Simulation summary

alpha-HgI2, freestanding sheet, 2 layers by r²SCAN+D3(BJ) → ionization potential 6.3 eV
Sb2Te3, freestanding sheet, under -0.5% of biaxial strain in its plane by LDA → ionization potential 5.0 eV